We ran r2SCAN on O at the Σ27 (115)[1-10] symmetric tilt grain boundary in fcc Cu (one solute atom per 1.00 nm²) (remark: not checked against measurements) and found that its free-surface segregation energy from an interstitial site in bulk Cu (negative if bound) (solute at its most stable site on either fracture surface) is -2.30 eV.